Compound, Space group, Method, Remark, Result
MgV2S2O4, C2/m, DFT-PBEsol, -, volume 15.7 Å³/atom
Pb₃ZnSeTe₃, Amm2, PET-MAD-S 1.6 (machine-learned potential), -, volume 33.6 Å³/atom
Ca₃Ir₂Au, P4/mmm, hybrid DFT (HSE06), -, volume 20.8 Å³/atom
Ta₃In, P4/mmm, DFT (r2SCAN), doubtful, basal-plane Drude plasma energy ħω_p 4.260 eV